DFT results

DFT-PBE predicts that Ca2RhNiIn2 (P21/m, No. 11) has a formation energy of -0.43 eV/atom. DFT-r2SCAN predicts that ZrMoSi2 (Pmm2, No. 25) has a formation energy of -0.32 eV/atom. PET-OMAD-S (machine-learned potential) gives SiZrCN (P4/mmm, No. 123) a formation energy of -0.46 eV/atom. SevenNet-0 (machine-learned potential) gives Li2GeS3 (lithium metathiogermanate) (Cc, No. 9) a formation energy of -0.90 eV/atom.